First-principles data

formula, space group, system, theory, result
La2Pd3Zn4Al, P-4m2, "neutral vacant palladium site (5-fold site), 30-atom cell, chemical potentials of the pure elements", r2SCAN, defect formation enthalpy ΔH_f 1.62 eV
ZnCdSi2As4, C2, -, GLLB-SC, directionally averaged hole effective mass (harmonic mean) 0.206 m_e